Calculated properties

- B-type Gd2O3: Boltzmann equation in r2SCAN relative coherence contribution to the lattice thermal conductivity at 300 K (BTE, r2SCAN) 16.80 %, average relative linewidth ⟨Γ/ω⟩ at 300 K from the r2SCAN phonon Boltzmann equation 5.06 %
- Cd3O(OH)4 (P-3m1): r2SCAN optical permittivity ε_opt 3.68
- cesium potassium silver telluride CsKAg2Te2 (P-3m1): r2SCAN+rVV10 magnetic moment per atom 0.00 μB/atom
- calcium-ferrite-type CaCo2O4: HSE06 frequency of the highest optical mode at Γ calculated with the HSE06 hybrid functional, neglecting LO–TO splitting 708 1/cm, HSE06-calculated scattering efficiency S of the strongest Raman band above 50 cm⁻¹ 209.6 10⁻⁹ per cm and steradian, HSE06 Raman efficiency summed over all non-longitudinal modes above 50 cm⁻¹ 721.8 10⁻⁹ per cm and steradian, fraction of the total integrated Raman intensity in the strongest peak (HSE06) 29 %, HSE06 Raman shift of the most intense line 660 1/cm
- Mg2VO3 (P-3m1), (10-13) surface: r2SCAN+U (remark: may be polar) surface energy 1.60 J/m2
- Cu2NiSiO5 (P1): r2SCAN+U ΔEf -1.50 eV per atom
- bismuth platinum telluride BiPt2Te3 (P-3m1): r2SCAN bulk modulus 53 GPa
- magnesium beryllium selenide MgBe2Se3 (Cc): perturbation theory (r2SCAN) electronic relative permittivity εel provided to AMSET 5.2